DFT results

cyclic C(CHC)CHCHCHCHCH adsorbed on the Ru(10-15) surface | rev-vdW-DF2 | shortest bond from adsorbate C to surface Ru: 2.17 Å | longest C-C bond length within the adsorbate: 1.48 Å